Formula  Symmetry  Case  Theory  Remark  Result
rock salt GaN with Zn on 25% of the cation sites and Ge on 25% of the cation sites  -  stress-free, one quasi-random Ga24Zn12Ge12N48 cell  r2SCAN+rVV10  -  volume per cation site 18.89 Å³
Rh(PF3) adsorbed on Al/Rh-terminated RhAl(110) precovered with 4.0 Al(CH3) per nm²  -  1.01 nm² cell  optB88-vdW//rev-vdW-DF2  the same calculation in rev-vdW-DF2 missed its lab check on clean surfaces  formation energy (against Rh(s), HF(g), PH3(g) and H2(g)) -3.65 eV; change in adsorption energy from the clean surface (positive if weaker) -1.26 eV
wurtzite aluminum nitride  -  nearest-neighbor Zn(Al)–Ge(Al) pair, charge +1, spin 1/2, about C1 symmetry, nucleus: Ge with 4 N at 1.83 to 1.88 Å, part of the defect, 3.76 Å from the atom with the most spin  HSE06  the isotropic part lacks core polarization  isotropic ⁷³Ge hyperfine coupling a 0.80 MHz; axial ⁷³Ge hyperfine coupling b (A∥ = a + 2b) -0.06 MHz
H_O (one H on an O site) in amorphous In-Ga-Zn oxide with In:Ga:Zn = 1:1:4  -  site average  HISS + transition-state theory with r2SCAN prefactors  a learned potential made the glass; not checked against measurements  log10 of the lowest-barrier hop's rate per second (charge +1, from H on metal to a hydroxyl, at 250 °C) -1.4; log10 of the lowest-barrier hop's rate per second (charge +1, from H on metal to a hydroxyl, at 400 °C) 1.9
homogeneous gas-phase protolytic reaction between InF3 and PH3 producing In(PH2)F2 and HF  -  -  ωB97X-D3(BJ)  -  In-F distance (reacting bond in the first reactant) 1.92 Å; In-F Mayer bond order (reacting bond in the first reactant) 0.91; Hirshfeld charge on the In in the first reactant 0.99 e; H-P distance (reacting bond in the second reactant) 1.42 Å; H-P Mayer bond order (reacting bond in the second reactant) 0.98
amorphous oxide of In and Ga in the atomic ratio 1:2  -  O atom (bonded to 1 In and 2 Ga; 2.87 Å from the defect) at interstitial H (charge -1; as H on metal; nearest metals Ga at 1.5 Å, In at 2.7 Å, Ga at 2.8 Å, Ga at 3.5 Å and Ga at 3.6 Å)  LAK on r2SCAN geometries  such values missed their lab check; a learned potential made the glass; usually not the lowest form at this charge; includes a lasting rearrangement of the glass  quadrupole coupling C_Q of ¹⁷O 4.26 MHz
HfZrO4  Pc  Au on Hf's site, polar orthorhombic phase, Hf and Zr in alternate (001) planes, charge -2, spin 1/2, about C1 symmetry  DD-PBE0 on HSE06 geometries  -  net spin on all the Au atoms 0.55 electrons; net spin on all the Hf atoms 0.01 electrons; net spin on all the O atoms 0.42 electrons; net spin on all the Zr atoms 0.01 electrons
cleavage of the Zr-N bond by aqueous F⁻ in the ZrF3-NH2 cluster model of an oxidized Zr nitride surface  -  plus 3 explicit H2O, etchant conc. 1 M, route beginning with attachment of the incoming group to the metal  DLPNO-CCSD(T)/CBS//B3LYP-D4 plus ωB97M-V/SMD solvation  this method missed its lab check; the change with temperature is unreliable; the metal has fewer neighbors than in many solids, so may react far more easily than its film; the metal may hold too few waters; ωB97M-V's barriers on metals are below measured ones  log10 of the Eyring rate per bond in s⁻¹ (80 °C, 1 mol/L of etchant) 5.1